{"compound": "LiPSe₂", "space_group": "Cc", "system": "(100) biaxial strain, ε = +2.4%", "method": "DFT-PBEsol", "electron effective mass m* [m0]": 0.36}
{"compound": "ordered Sn₀.₅Ge₂.₅N₄", "space_group": "Pm", "method": "LAK", "electron effective mass m* [m0]": 0.24}